Calculations on CsLuS2 [P63/mmc] with r2SCAN yield a r2SCAN gap without SOC of 2.46 eV.
Calculations on Sc4Ni2CuGa [R-3m] with r2SCAN yield a density of states at the Fermi level of 0.58 per eV per atom.
Calculations on AgIBr2 [C2/m] with r²SCAN+rVV10 yield an electron DOS effective mass of 0.74 m0, a conduction band effective density of states Nc at room temperature of 1.6e+19 per cm³, an energy of the next conduction band above the lowest one of 3.29 eV, a hole eff. mass of 0.96 m0, a density of states effective mass of holes of 2.5 m0 and a VB effective density of states at room temperature of 9.7e+19 per cm³.
Calculations on Fe4Rh5Pd2 [C2/m] with r2SCAN yield an average volume per atom of 14 Å³/atom.
With r2SCAN, we obtain for Ca2Ag2Au3 [C2/m] an Ag 4d PDOS per atom integrated over occupied states of 9.9, an occupied Ag 4d band center relative to the Fermi level of -4.75 eV, an Au 5d PDOS per atom integrated over occupied states of 9.8 and an occupied Au 5d band center relative to the Fermi level of -4.58 eV.
Calculations on Zr3N2 [R-3m] with r2SCAN yield an ε′(633 nm) of -4.3 and an imaginary part of the relative permittivity at 633 nm of 17.
Calculations on ScFeGa5 [P4/mmm] with r2SCAN yield an average Bader volume of Sc of 11.2 Å^3, an average Bader volume of Fe of 13.3 Å^3 and an average Bader volume of Ga of 17.8 Å^3.
Calculations on SeF [P1] with r²SCAN+rVV10 yield an effective electron mass at 19° to the [110] direction of 0.48 m0 and an electron effective mass at 20° from the b axis of 0.93 m0.